formula  space group  case  method  remark  result  experiment
monoclinic cuprous chromite  #12  +1% biaxial strain in the (001) plane  DFT-HSE06  -  calculated band gap 3.23 eV  unstrained CuCrO2 (R-3m): band gap 3.2 eV
tetragonal lead hafnium ruthenium oxide Pb2HfRuO6  #123  -  DFT-r2SCAN  -  magnetic moment 0.20 μB/atom  -
karrooite (magnesium dititanate)  #63  -  LAK  -  hole mass (harmonic mean over directions) 1.082 m_e  -
hexagonal lead germanide PbGe  #186  +1.5% biaxial strain in the (11-20) plane  LAK  -  volume 35.3 Å³/atom  -
rhombohedral Bi  R-3m  at 6 GPa  DFT-PBE  -  lattice constant a 4.462 Å; lattice constant c 11.19 Å; density 10.79 g/cm³; mean distance to the nearest neighbour 3.059 Å; shortest distance from Bi to its first shell of neighbours 3.059 Å; longest distance from Bi to its first shell of neighbours 3.059 Å  Bi (hex, R-3m) at ambient pressure: a = 4.546, c = 11.86 Å; Bi (native bismuth, R-3m) at ambient pressure: density 9.8 g/cm³
CaMnZn  P4/nmm  -  DFT (LDA)  -  magnetic moment 1.00 μB/atom  -
Ga2AlPAs2  I-4m2  +3% biaxial strain in the (001) plane  GW (G₀W₀@PBEsol)  -  calculated band gap 1.37 eV  -
orthorhombic ordered V2Ga0.5Al0.5B2  #65  on the lattice of Mn4GaAlB4  DFT-PBEsol  -  mean distance to the nearest neighbour 1.995 Å; mean distance from the V site to its 6 nearest neighbours 2.139 Å  -
TiO2-II  Pbcn  +1.6% uniaxial strain along [001], other dimensions held  GFN1-xTB (tight binding)  without LO-TO splitting  highest zone-center phonon 694 cm-1  unstrained TiO2 (rutile, P42/mnm): highest zone-centre phonon 24.78 THz (B2g mode, Raman scattering)
monoclinic Sc4AsN3  #8  -  DFT (LDA)  -  elastic Debye temperature 381.0 K  -
orthorhombic cadmium zinc telluride Cd2ZnTe3  #44  +0.75% uniaxial strain along [001]  DFT-PBEsol  -  calculated smallest direct gap 0.746 eV  -
tetragonal ordered Si2.5Ge0.5C2  #119  +1.5% uniaxial strain along [001]  DFT (LDA)  -  calculated band gap 0.00 eV  -
HfRh3  Pm-3m  -1.2% biaxial strain in the (001) plane  rev-vdW-DF2  -  density of states within about 0.2 eV of the Fermi level 0.896 states/eV per atom; mean Fermi velocity 4.272 10⁵ m/s; energy relative to the unstrained cell 4.688 meV/atom; mean in-plane stress, positive in tension -4.188 GPa  -
hexagonal Hf-V-Ni compound HfVNi6  #187  -  DFT-PBEsol  -  density 10.41 g/cm³; mean distance to the nearest neighbour 2.481 Å; lattice constant a 5.067 Å; lattice constant c 4.173 Å; mean distance from the V site to its 12 nearest neighbours 2.542 Å  -
cubic vanadium indium nitride V3InN4  #221  -  MACE-MPA-0 (machine-learned potential)  not the ground state  shear modulus (Hill average) 63.07 GPa; Young's modulus (Hill average) 172.8 GPa; elastic constant C11 310.6 GPa; elastic constant C12 176.7 GPa; elastic constant C44 60.58 GPa; Poisson's ratio (Hill average) 0.370  -
tetragonal chromium molybdenum oxide CrMoO6  #99  -  DFT-PBE  doubtful; without LO-TO splitting  highest zone-center phonon 1041 cm-1  -